How well do first-principles methods describe Rb2LiScCl6 (Fm-3m)?

Lattice constant a. Measurements give 10.107 Å (elpasolite (cubic K2NaAlF6 type), powder X-ray diffraction). Calculations give 10.16 Å with HSE06 hybrid DFT.